DFT results

When HF adsorbed on α-quartz SiO2(10-10) with 7.6 vicinal silanols per nm² (undissociated, 0.76 molecules/nm²) is calculated with r2SCAN+rVV10, the shortest hydrogen bond (F-H···O, from the adsorbate's H to the acceptor) is 1.51 Å and the largest change in F-H bond length on adsorption is 0.053 Å.